A Mo(W) center (next to 3 S and 3 Se) in W2SSe3 (P3m1) (1 in 8) was studied in HSE06@PBE, where its calculated largest energy gap near the Fermi level equals 1.325 eV and its calculated energy separation between the highest filled and lowest empty states equals 1.325 eV.
Rb8Se3S (Pm-3m) was studied in PET-MAD-S 1.6+D3(BJ) (machine-learned potential), where its compression modulus equals 16 GPa.
Within revPBE+D3, the (010) surface of CaCdS2O8 (Amm2) (3.5 Å film) is found to have an E_vac − E_CBM of 3.56 eV.
Within r2SCAN+rVV10, the (110) surface of PtNi3Al4 (P4/mmm) (8.2 Å film) is found to have a vacuum work function of 4.85 eV.
Within PBE, the (100) surface of TiSe (titanium monoselenide) (Pnma) (12.8 Å film) is found to have a vacuum work function of 4.70 eV.
Within PET-OMat-S (machine-learned potential), the (010) surface of Pd2Ga (Pnma) (4.1 Å film) is found to have a specific surface energy of 1.34 J m⁻².
Ge5Si (Imm2) was studied in r2SCAN, where its calculated direct band gap equals 0.889 eV.
The (010) surface of RuCo5Ni (Cm) (5.1 Å film) was studied in PBE, where its vacuum work function equals 4.45 eV.
Within PBEsol, HfZrO4 (HZO) (I-4m2) is found to have an average volume per atom of 14.1 Å3/atom.
Within MACE-MPA-0 (machine-learned potential), a V(Pd)⁰ center (6-fold site) in SrPd5 (P6/mmm) (36-atom cell, Pd-rich) is found to have a formation enthalpy of 0.75 eV.
Within PBEsol, an Ir(Ta) center in trirutile magnesium tantalate (1 in 8) is found to have a net magnetic moment of the simulation cell (spin only) of 2.001 μ_B.
The (100) surface of cotunnite-type barium hydride (13.3 Å film) was studied in HSE06@PBE, where its calculated direct band gap equals 4.047 eV.
Within HSE06, MnFeGa2F10 (C2/m) is found to have a calculated electronic band gap of 3.36 eV.
A neutral Te vacancy (site 4 of 5) in BiSb3SeTe5 (Cm) (30-atom cell, from the pure elements) was studied in r2SCAN+D3(BJ) (remark: doubtful: it includes the strain energy of another functional's geometry), where its formation enthalpy equals 1.61 eV.
Within PBEsol, a V(B)⁰ center in hexagonal rhodium monoboride (32-atom cell) is found to have an electronic density of states near the Fermi level (within about 0.4 eV) of 0.209 states/eV per atom.
Within optB86b-vdW, the (110) surface of rock-salt ScS (Fm-3m) (5.5 Å film) (remark: doubtful: it includes the strain energy of another functional's geometry) is found to have a specific surface energy of 1.26 J m⁻².
Within rev-vdW-DF2, a sheet of Ge2SSe (Pmc21) (3 layers) (remark: doubtful) is found to have an E_vac − E_CBM of 3.69 eV.
The (11-20) surface of ZnFeTe2 (P-3m1) (10.4 Å film) was studied in PBEsol (remark: doubtful), where its average nearest-neighbor distance ⟨d_NN⟩ equals 2.533 Å, its extent of the slab's atomic coordinates along the surface normal equals 8.581 Å and its closest atom–atom distance equals 2.458 Å.
Within r2SCAN, a sheet of GeAs is found to have a cell parameter a of 3.770 Å, a b of 21.91 Å, an average nearest-neighbor distance ⟨d_NN⟩ of 2.446 Å, an out-of-plane distance between the outermost atoms of 5.018 Å and an average distance between Ge and its 4 nearest neighbours of 2.455 Å.
Within PBE, an Ag(Os) center in hcp osmium (1 in 36) is found to have a substitution energy E_sub of 2.29 eV.
YScInN3 (P3m1) was studied in vdW-DF, where its calculated largest energy gap near the Fermi level equals 1.257 eV and its calculated energy separation between the highest filled and lowest empty states equals 1.257 eV.
Within PBE+D3(BJ), Sn2BrI3 (P3m1) is found to have a cell parameter a of 4.427 Å and a unit-cell edge length c of 13.65 Å.
MnNiTi2O6 (R3) was studied in PBE, where its calculated largest energy gap near the Fermi level equals 0.391 eV and its calculated energy separation between the highest filled and lowest empty states equals 0.376 eV.
Within PBE+D3, a film with its surfaces parallel to the (100) planes of SnO2 (stannic oxide) (about 11 Å thick, with Se for the outermost O) (remark: doubtful) is found to have a vacuum work function of 5.35 eV.